Q: What does HSE06 ΔSCF give for a Si atom (bonded to 4 O at 1.60 to 1.64 Å; 7.4 Å from the defect's centre; 1.5 Å into the amorphous SiO2 from the other interface) at interstitial H (charge +1; 5.7 Å into the amorphous SiO2 from the interface) in a stack of a-HfO2 on a-SiO2 (remark: atoms' shifts narrowly missed their lab check; one small model of the interface; the frozen core made Si's shifts 12% too large in test molecules)?
A: The core-level shift (CLS) of Si 2p from its mean binding energy inside the pristine (defect-free) amorphous SiO2 is 0.06 eV.

Q: What does RPBE//rev-vdW-DF2 give for atomic Cl adsorbed on Si-terminated CoSi2(111) precovered with 0.7 iPr-dad per nm² (1.49 nm² cell, iPr-dad: 1,4-diisopropyl-1,4-diazabutadiene) (remark: the same calculation in rev-vdW-DF2 missed its lab check on clean surfaces)?
A: The E_ad (negative = bound) is -2.87 eV.